Simulation summary

At the r²SCAN on HSE06 geometries level, a Ti_Hf-V_O pair in HfO₂ (Pca2₁) (charge +1, spin 1/2, on the O site with 4 Hf at a mean 2.18 Å, about C1 symmetry, nucleus: O with 3 Hf at 2.09 to 2.32 Å and 1 Ti at 2.23 Å, 2.23 Å from the atom with the most spin) (remark: the electron may be partly the host's own) shows an electric quadrupole interaction constant eQV_zz/h of O-17 of 1.07 MHz and a Voronoi atomic spin population ρ of 0.024 electrons.
At the r²SCAN on HSE06 geometries level, an Ir_Al center in alpha-Al₂O₃ (charge +2, spin 1, about C1 symmetry, nucleus: O with 3 Al at 1.93 to 2.11 Å and 1 Ir at 1.94 Å, 1.94 Å from the atom with the most spin) shows an electric quadrupole interaction constant eQV_zz/h of O-17 of -3.93 MHz and a Voronoi atomic spin population ρ of 0.111 electrons.
According to r²SCAN on HSE06 geometries, a Ge_Zr-V_O pair in monoclinic ZrO₂ (charge +1, spin 1/2, on the O site with 3 Zr at a mean 2.09 Å, about C1 symmetry, nucleus: O with 1 Ge at 1.87 Å and 3 Zr at 2.19 to 2.34 Å, 1.87 Å from the atom with the most spin) (remark: this charge is never the stable one) has an electric quadrupole interaction constant eQV_zz/h of O-17 of -4.02 MHz and a Voronoi atomic spin population ρ of 0.022 electrons.